Simulation summary

Task: estimate the r2SCANh result for AsInTeZn (R3m).
Answer: calculated E_g^dir 1.08 eV, calculated fundamental gap including spin–orbit effects 0.88 eV, mass density 5.59 g/cm³ and E_hull (compound itself excluded from the hull) 12 meV/atom

Task: estimate the r2SCAN meta-GGA result for CuBeGaSe3 (copper beryllium gallium selenide) (C222_1).
Answer: magnetic moment 0.00 Bohr magnetons per atom

Task: estimate the r2SCAN meta-GGA result for B4Ga3NdO12 (R32).
Answer: formation energy -2.58 eV/atom

Task: estimate the r2SCAN meta-GGA result for Hf3SnO8 (hafnium tin oxide) (P2).
Answer: magnetic moment 0.00 Bohr magnetons per atom

Task: estimate the Boltzmann equation in r2SCAN result for BaLu2O4 (barium lutetium oxide) (Pnma).
Answer: off-diagonal fraction κ_OD/κ_L at 300 K (BTE, r2SCAN) 5.60 %, lattice thermal conductivity anisotropy ratio κ_max/κ_min at 300 K (BTE, r2SCAN) 2.33, lattice thermal conductivity along the least conductive direction at 300 K (BTE, r2SCAN) 4.69 W/mK, mean phonon Γ/ω at 300 K (r2SCAN BTE) 2.10 % and isotropic average of the lattice thermal conductivity at 300 K at the r2SCAN level 7 W/mK

Q: What does r2SCAN+rVV10 give for Ba2Ti11O24 (P1)?
A: The magnetic moment is 0.00 Bohr magnetons per atom.

Task: estimate the HSE06 hybrid DFT result for K3V3O8 (potassium vanadium oxide) (P-3m1).
Answer: calculated E_g^dir 2.75 eV

Task: estimate the r2SCAN meta-GGA result for Pb4SnS5 (lead tin sulfide) (R-3m).
Answer: K_0 58 GPa